Simulation summary

* CaTaFe₄ (F-43m, #216), neutral calcium vacancy, 24-atom cell: DFT-PBEsol average outward movement of the atoms coordinating the defect site -0.102 angstrom, displacement d_max of the most displaced host atom 0.263 angstrom
* delafossite LaCuO₂ (11-20) surface (R-3m, #166), 5.8 Å film: DFT-HSE06 electron affinity χ 1.32 eV